DFT results

At the harmonic transition-state theory on optB88-vdW//rev-vdW-DF2 level, the dissociation of adsorbed CHNH into adsorbed CH and adsorbed NH on the Ru/Si-terminated (110) surface of CsCl-type RuSi (remark: the same calculation in rev-vdW-DF2 missed its lab check on barriers) shows a log10 of the forward rate coefficient in s⁻¹ at 200 °C of 0.3, a log10 of the forward rate coefficient in s⁻¹ at 300 °C of 2.4, a log10 of the forward rate coefficient in s⁻¹ at 400 °C of 3.9 and a base-10 logarithm of the per-site reverse rate constant in s⁻¹ at 300 °C and unit coverages of 1.6.
According to harmonic transition-state theory on r2SCAN+rVV10//rev-vdW-DF2, the reaction of adsorbed cyclo[CH(O)CH2CHCHCHCHCH2CH] with adsorbed O to adsorbed cyclo[C(O)CH2CHCHCHCHCH2CH] and OH on Cu(111) (remark: the same calculation in rev-vdW-DF2 missed its lab check on barriers) has a log10 k_fwd (s⁻¹ per site, unit coverages) at 200 °C of -1.3, a log10 k_fwd (s⁻¹ per site, unit coverages) at 300 °C of 1.4, a log10 k_fwd (s⁻¹ per site, unit coverages) at 400 °C of 3.3 and a base-10 logarithm of the per-site reverse rate constant in s⁻¹ at 300 °C and unit coverages of -8.3.
According to harmonic transition-state theory on optB88-vdW//rev-vdW-DF2, the reaction of adsorbed cyclo[CCH2CH2CHCHCH2CH2CH] with adsorbed O to adsorbed cyclo[CCH2CH2CHCCH2CH2CH] and OH on Ir(111) (remark: the same calculation in rev-vdW-DF2 missed its lab check on barriers) has a log10 k_fwd (s⁻¹ per site, unit coverages) at 200 °C of 1.4, a log10 k_fwd (s⁻¹ per site, unit coverages) at 300 °C of 3.5, a log10 k_fwd (s⁻¹ per site, unit coverages) at 400 °C of 4.9 and a base-10 logarithm of the per-site reverse rate constant in s⁻¹ at 300 °C and unit coverages of 1.9.
At the harmonic transition-state theory on rev-vdW-DF2 level, the adsorbate reaction NH* + O* ⟶ OH* + N* on the (211) surface of rhodium (remark: this method missed its lab check on barriers) shows a log10 k_fwd (s⁻¹ per site, unit coverages) at 200 °C of 8.0, a log10 k_fwd (s⁻¹ per site, unit coverages) at 300 °C of 8.8, a log10 k_fwd (s⁻¹ per site, unit coverages) at 400 °C of 9.4 and a base-10 logarithm of the per-site reverse rate constant in s⁻¹ at 300 °C and unit coverages of 6.5.